Computed values

Crystal & Symmetry & System & Functional & Result \\
\hline
hexagonal Fe3Mn3Si2P & #189 & double counting: fixed, kelvin: 600 & r2SCAN+DMFT at 600 K with a fixed double counting & magnetic-ion contribution to the states at the poorer edge of the DMFT gap (0 if there is no gap or a wide band sets it) 0.00 % \\
tetragonal Pd4KSe2F4 & #111 & - & DFT-r2SCAN & net magnetic moment μ 0.00 Bohr magnetons per atom \\
orthorhombic AlY3O6 & #36 & - & DFT-r2SCAN & self-trapped hole (STH) binding energy 0.62 eV; energy of the self-trapped hole level above the valence band maximum 1.93 eV \\
monoclinic sodium tetratitanate (Na2Ti4O9) & #12 & - & DFT-r2SCAN & shear modulus μ 55 GPa; elastic modulus (E) 144 GPa \\
rhombohedral ordered Ga0.5Al0.5GeTe0.25Se0.75 & #160 & - & r2SCAN+rVV10 & shear modulus μ 23 GPa; elastic modulus (E) 57 GPa \\
monoclinic Ga16NiCa7Se16S16 & #3 & - & r2SCANh & mass per unit volume 4.04 g cm⁻³; energy above the lowest-energy combination of other phases 56 meV atom⁻¹ \\
trigonal MnBa35O36 & #156 & - & r2SCAN0 & volume 20.2 Å³ per atom \\
hexagonal MoTaC2 & #194 & (10-12) surface & DFT-r2SCAN & work function φ 4.12 eV \\